Calculated properties

formula & symmetry & case & theory & V/N [Å3/atom] \\
\hline
MgNbO3 & P-1 & NM calculation & DFT-r2SCAN & 11.1 \\
ZrSnO3 & R-3 & - & DFT-r2SCAN & 18.2 \\
K8Ba7Nb8TeS32 & P1 & - & DFT-r2SCAN & 29.6 \\
Rb3LaO3 & C2/m & - & r2SCAN+rVV10 & 24.8 \\
AcI3 & P21/m & - & r2SCAN+rVV10 & 43.3 \\
TaBN & P-3m1 & - & r2SCAN+D4 & 11.4 \\
CaY4N4 & P2_1/m & - & DFT-r2SCAN & 16.8 \\
Ac2AsS & R-3m & - & DFT-r2SCAN & 30.9 \\
Cs2Ba2SrO4 & C2/m & - & r2SCAN+rVV10 & 24.7 \\
SmNiGe & Pnma & no spin & DFT-r2SCAN & 18.4 \\
Mg4TcN5 & I-4 & - & DFT-HSE06 & 12.9 \\
Cu2HgSnTe4 & Pnma & NM calculation & r2SCAN+rVV10 & 29.8 \\
Zr2NbCN2 & I4/mmm & - & DFT-r2SCAN & 11.8 \\
Sr8Ca7CuO16 & P1 & - & DFT-r2SCAN & 15.5 \\
NaTaSe2 & P6_3/mmc & - & DFT-r2SCAN & 20.2 \\
Li4Ca3Si2N6 & C2/c & - & DFT-r2SCAN & 11.1 \\
Ca3CdTe4O16 & P2 & - & DFT-r2SCAN & 13.7 \\
Zr2W3Re & R-3m & - & DFT-r2SCAN & 18.2 \\
MnNi2Zn & Fm-3m & - & DFT-r2SCAN & 11.9 \\
Zr2NiN & Cmcm & - & DFT-r2SCAN & 14.5 \\
TiTaC & R-3m & - & DFT-r2SCAN & 13.5 \\
In3SbTe2 & P-3m1 & - & DFT-r2SCAN & 29.4 \\
AcTaO4 & P2_1/c & - & DFT-r2SCAN & 16.0 \\
NaBaZrTaO6 & P4/nmm & - & DFT-r2SCAN & 13.7 \\
KY3H2F8 & F-43m & - & DFT-HSE06 & 13.7 \\
ordered AgIn0.5Al0.5O2 & P-3m1 & - & DFT-r2SCAN & 12.8 \\
Mg2Si5N8 & Cc & - & DFT-HSE06 & 11.2 \\
LaBi7S12 & P2_1/m & - & r2SCAN+rVV10 & 24.9 \\
Zr24AsO47 & P1 & - & DFT-r2SCAN & 11.9 \\
Sr8O7(O2) & P4/mmm & - & DFT-r2SCAN & 16.8 \\
Sc3In2Te6 & C2/m & - & r2SCAN+rVV10 & 30.8 \\
Mg17Si12 & I-43m & - & DFT-r2SCAN & 18.3 \\